a-In–Ga–Zn–O with cation ratio In:Ga:Zn = 2:1:3, In atom (with a share of the trapped electrons; neighbours O at 2.09, 2.12, 2.27 and 2.54 Å; nearest metal Zn at 2.54 Å; 5.04 Å from the defect) at interstitial H (charge -1; as a hydroxyl; nearest metals Zn at 2.3 Å, Zn at 2.4 Å, Zn at 2.5 Å, Zn at 2.6 Å and In at 2.8 Å) | LAK ΔSCF on r2SCAN geometries (remark: not checked against measurements; a learned potential made the glass; metals trap two of the electrons, and in HSE06 such forms are almost never as stable as charge +1; includes a lasting rearrangement of the glass; without the cell's charged background, about 0.2 eV higher per unit of positive charge) | ΔE_B(In 3d) with respect to the pristine-film In average -0.49 eV
Ag substituted on the Co sublattice at the Si-terminated CoSi2(111) ‖ Ta-terminated WC-type TaN(0001) coincidence interface, 0.86 nm² of interface per solute atom, surface cell ratio 7:12, relative rotation 10.9°, residual TaN strain -2.2% / -2.2% | DFT (r2SCAN) (remark: not checked against measurements; an idealized interface, with no sites tried inside the TaN) | lowest segregation energy, referenced to a substitutional site in bulk CoSi2 (negative values favour segregation) -0.59 eV
amorphous indium zinc oxide with an atomic In:Zn ratio of 2:1, Zn atom (bonded to 4 O at 1.92 to 2.04 Å), melt-quench model no. 7, without defects | HSE06 on r2SCAN geometries (remark: such values missed their lab check; a learned potential made the glass) | ⁶⁷Zn NQCC (C_Q) 18.5 MHz
OH on the methylcyclopentadienyl-modified Rh(211) slab (initial MeCp surface density 1.7 per nm²), supercell area of 1.78 nm² | optB88-vdW//rev-vdW-DF2 (remark: the same calculation in rev-vdW-DF2 missed its lab check on clean surfaces; the layer has a lower arrangement that the search missed) | formation energy referenced to gas-phase H2O and H2 -0.67 eV
MgO (magnesium oxide), complex formed by Sc at the Mg position and Sc at the Mg position, charge 0, spin 1, about D2h symmetry, nucleus: O with 6 Mg at 2.08 to 2.11 Å, 4.7 Å from the atom with the most spin, mean of 2 alike | r2SCAN on HSE06 geometries (remark: in a test radical the isotropic part was over 25% off the all-electron value) | ¹⁷O hyperfine coupling (A_xx + A_yy + A_zz)/3 -1.24 MHz | electron–nuclear dipolar coupling constant T for ¹⁷O (A∥ = A_iso + 2T) -0.14 MHz
the gas-phase abstraction Rh(MeCp)(chd) + F → Rh(cyclo[C(CH2)CHCHCHCH])(chd) + HF, chd: 1,3-cyclohexadiene | r2SCAN-D4//ωB97X-D3(BJ) (remark: the same calculation in ωB97M-V missed its lab check on activation energies) | 298 K activation enthalpy for the doublet channel measured from the separated-reactant asymptote -194.1 kJ/mol
initially bare Pd(111), after adsorbing 11.4 O per nm², removal of one surface atom as PdO(g), 0.79 nm² cell | RPBE//r2SCAN+rVV10 (remark: not checked against measurements; a rebuilt layer, which a real surface needn't reach; an upper bound; its electronic state is in doubt; r2SCAN+rVV10's magnetism here may be an artefact) | removal energy at the easiest site found, with any ligands taken from the surface 2.54 eV
Mg at the Σ9 (114)[1-10] symmetric tilt grain boundary in bcc W, substituting for W, 4.69 solute atoms per nm² | DFT (r2SCAN) | minimum Mg-W internuclear distance 2.77 angstrom | Mg solute Bader net charge 1.61 e | extra boundary-normal displacement of the grains compared with the clean boundary (positive = expansion) 0.07 angstrom